interstitial O in amorphous InGaZnO4, at a site where it rests at charge 0 as a peroxide ion, with O bonded to Ga at 2.00 Å, Zn at 2.28 Å, and O bonded to Ga at 1.93 Å, Zn at 2.14 Å, In at 2.43 Å by DD-PBE0 (remark: a learned potential made the glass; not checked against measurements, and a related check on crystals missed; a single hole may be bound too weakly; one site in one model; includes a lasting rearrangement of the glass; a lower form of another sort isn't counted) → effective correlation energy U -1.39 eV